Calculated properties

We ran DFT-LDA on Au5Cr2Pt in I4/mmm, #139 and found that its net moment is 1.10 μB/atom.